TaB₂ [P6/mmm, #191], indium diffusion via vacancies, substitutional on the Ta site, paired with V_Ta; r²SCAN; net atomic charge of In from Bader analysis, lowest-energy state: 1.31 e; magnetic moment of the indium atom in the minimum-energy configuration: 0 μ_B; ground-state relaxation volume: 0.8 Å³; shortest In–B interatomic distance in the most stable configuration: 2.34 Å; shortest In–Ta interatomic distance in the most stable configuration: 2.97 Å
CuAu-I ordered InGaAs₂, Hᵢ-Be_Ga pair, alternating In and Ga (001) planes (real alloy largely random), charge state 0; r²SCAN; net atomic charge from Bader analysis for one In atom 4.2 Å from the center of the defect: 0.71 e; avg. Bader charge (2 In sites, 4.5 Å from defect center): 0.70 e; net atomic charge from Bader analysis for one Ga atom 4.5 Å from the center of the defect: 0.68 e; avg. Bader charge (2 As sites, 4.6 Å from defect center): -0.69 e; net atomic charge from Bader analysis for one As atom 5.2 Å from the center of the defect: -0.70 e